First-principles data

formula, system, functional, remark, ΔE_elec(singlet − triplet) [eV]
gaseous PtCl4, name: platinum tetrachloride, ωB97M-V//ωB97X-D3(BJ), "the singlet is spin-contaminated, so the true gap is probably about twice this", 0.11